Compound & Symmetry & System & Method & Remark & Formation energy [eV per atom] \\
\hline
AlIn$_2$Sb$_2$As & P3m1, No. 156 & - & PBE+D3 & doubtful: it includes the strain energy of another functional's geometry & -0.17 \\
Rb$_3$CsH$_4$ & Pm$\bar{3}$m, No. 221 & - & SCAN & doubtful: it includes the strain energy of another functional's geometry & -0.25 \\
VTaN$_2$ & P$\bar{6}$, No. 174 & - & PBE & doubtful: it includes the strain energy of another functional's geometry & -1.21 \\
Au$_4$GaBa & P6/mmm, No. 191 & - & LDA & - & -0.30 \\
Al$_3$Ga$_3$As$_5$Sb & P3m1, No. 156 & - & PBE & - & -0.34 \\
Ni$_2$Co$_5$Fe$_7$ & Cmmm, No. 65 & - & optB88-vdW & doubtful: it includes the strain energy of another functional's geometry & 0.01 \\
ZnBe$_2$Cd$_2$Mg$_3$S$_8$ & P2, No. 3 & - & PET-OMat-S (machine-learned potential) & - & -1.02 \\
Bi$_2$Sb$_2$SeTe$_5$ & C2/m, No. 12 & 2D slab, thickness 1 layer & PET-MAD-S 1.6+D3(BJ) (machine-learned potential) & - & -0.18 \\
CoCuAl & F-43m & - & LDA & doubtful: it includes the strain energy of another functional's geometry & 0.19 \\
Ag$_3$Br$_2$I & I4/mmm, No. 139 & - & PBEsol & - & -0.35 \\
Pd$_2$CaAs$_2$ & I4/mmm, No. 139 & - & revPBE & doubtful: it includes the strain energy of another functional's geometry & -0.71 \\
ZrCrN$_2$ & P4/mmm, No. 123 & - & PBE & doubtful: it includes the strain energy of another functional's geometry & -1.04 \\